Calculations on the ligand transfer O* + NbCl5 → O-NbCl4* + Cl*, which hands Cl to a top Al atom (originally bonded to 3 O) on adsorbate-free α-Al2O3(0001) (1.37 nm² supercell) with r2SCAN+rVV10 yield a product-state length of the new Cl-Al bond of 2.14 Å and a product-state length of the new Nb-O bond of 2.23 Å.
With r2SCAN+rVV10, we obtain for the ligand transfer F* + SiCl4 → Cl* + SiFCl3, which hands Cl to a top Al atom (originally bonded to 4 F and 2 O) on amorphous form of AlOF (1.39 nm² supercell) (remark: one site of one small amorphous model; the starting site has a lower form) a product-state length of the new Cl-Al bond of 2.60 Å.
With r2SCAN+rVV10, we obtain for the ligand transfer F* + BCl3 → Cl* + BFCl2, which hands Cl to the added Al atom (originally bonded to 5 F) on alpha-AlF3 (01-12) slab with one surplus AlF3 formula unit on the surface (1.92 nm² supercell) a product-state length of the new Cl-Al bond of 2.06 Å.